First-principles data

Q: What does r2SCAN give for the orthorhombic MgNi$_2$As(0 1 0) surface (Cmcm) (slab thickness = 9.6 Å)?
A: The surface energy is 1.21 J m-2.

Q: What does PBEsol give for the rhombohedral KRhF$_6$(11-20) surface (R-3m) (slab thickness = 3.8 Å)?
A: The surface energy is 0.08 J m-2.

Task: estimate the PBEsol result for the (010) surface of W4B3 (C2/m) (7.7 Å film).
Answer: surface energy 3.84 J m-2

Q: What does MACE-MPA-0 (machine-learned potential) give for the hexagonal ScRhAs(10-10) surface (P-62m) (slab thickness = 5.7 Å)?
A: The surface energy is 1.46 J m-2.

Q: What does r²SCAN+D3(BJ)-ATM give for the cubic RhBiSe(0 0 1) surface (P2$_1$3) (slab thickness = 12.6 Å)?
A: The surface energy is 1.03 J m-2.

Q: What does r²SCAN+SOC give for the orthorhombic BeCdSe$_2$(1 0 0) surface (Pmn2$_1$) (slab thickness = 11.7 Å) (remark: doubtful: it includes the strain energy of another functional's geometry)?
A: The surface energy is 0.32 J m-2.

Q: What does MACE-MPA-0 (machine-learned potential) give for the (100) surface of HfTi2N2 (Immm) (4.6 Å film)?
A: The surface energy is 2.53 J m-2.

Q: What does PET-OMat-S (machine-learned potential) give for the hexagonal Au$_2$Cu$_3$In(10-10) surface (P-62m) (slab thickness = 12.7 Å) (remark: doubtful: the cells may differ in a second way, such as a distortion that only some of them made, so their differences needn't come from the stated change)?
A: The surface energy is 0.92 J m-2.

Q: What does PBEsol give for the tetragonal Ba$_4$SnF$_{10}$(1 0 1) surface (I4/m) (slab thickness = 10.3 Å)?
A: The surface energy is 0.52 J m-2.

Q: What does LDA give for the (010) surface of CdSn5Se6 (C2/m) (18.8 Å film) (remark: doubtful: it includes the strain energy of another functional's geometry)?
A: The surface energy is 0.48 J m-2.

Task: estimate the r2SCAN result for the tetragonal CeIrGe$_3$(1 0 0) surface (I4mm) (slab thickness = 8.7 Å) (remark: doubtful: it includes the strain energy of another functional's geometry).
Answer: surface energy 1.05 J m-2

Task: estimate the HSE06 result for the hexagonal ScAl$_2$(11-20) surface (P6/mmm) (slab thickness = 11.1 Å) (remark: doubtful: it includes the strain energy of another functional's geometry).
Answer: surface energy 1.30 J m-2

Task: estimate the PET-MAD-S 1.6 (machine-learned potential) result for the tetragonal BaBe$_2$N$_2$(1 0 1) surface (I4/mcm) (slab thickness = 9.3 Å).
Answer: surface energy 1.06 J m-2

Q: What does PBEsol give for the hexagonal BaHfAs$_2$(11-20) surface (P6$_3$/mmc) (slab thickness = 4.0 Å)?
A: The surface energy is 0.65 J m-2.

Q: What does MACE-MPA-0 (machine-learned potential) give for the trigonal Y$_3$PdAg$_2$(11-20) surface (P-3m1) (slab thickness = 5.0 Å)?
A: The surface energy is 0.83 J m-2.

Q: What does r²SCAN+SOC give for the trigonal Hf$_3$C$_2$N(10-10) surface (P-3m1) (slab thickness = 5.6 Å) (remark: doubtful: it includes the strain energy of another functional's geometry)?
A: The surface energy is 4.04 J m-2.

Q: What does HSE03 give for the (10-10) surface of Ca3PdIn3Sn2 (P-62m) (6.5 Å film) (remark: doubtful: it includes the strain energy of another functional's geometry)?
A: The surface energy is 0.81 J m-2.

Q: What does HSE12 give for the orthorhombic Pt$_3$Ni(1 1 0) surface (Pmmm) (slab thickness = 4.4 Å) (remark: doubtful: it includes the strain energy of another functional's geometry)?
A: The surface energy is 1.56 J m-2.

Q: What does r2SCAN give for the tetragonal Pd$_5$Au$_4$Bi(1 1 0) surface (P4/mmm) (slab thickness = 9.5 Å)?
A: The surface energy is 0.95 J m-2.

Task: estimate the PBEsol result for the rhombohedral ordered Sr$_{0.375}$Ca$_{0.625}$(11-20) surface (R-3m) (slab thickness = 10.0 Å).
Answer: surface energy 0.53 J m-2

Q: What does LDA give for the monoclinic NbRh(0 1 0) surface (P2$_1$/m) (slab thickness = 6.8 Å) (remark: doubtful: it includes the strain energy of another functional's geometry)?
A: The surface energy is 2.69 J m-2.

Task: estimate the PBEsol result for the monoclinic CeRuSn(0 1 0) surface (C2/m) (slab thickness = 7.1 Å).
Answer: surface energy 1.32 J m-2

Q: What does PBEsol give for the tetragonal BeZnGe$_2$As$_4$(1 0 0) surface (I-42m) (slab thickness = 8.3 Å)?
A: The surface energy is 1.00 J m-2.

Q: What does HSE06 give for the tetragonal Hf$_2$NiAg$_3$(1 1 0) surface (P4mm) (slab thickness = 9.7 Å) (remark: doubtful: it includes the strain energy of another functional's geometry)?
A: The surface energy is 1.48 J m-2.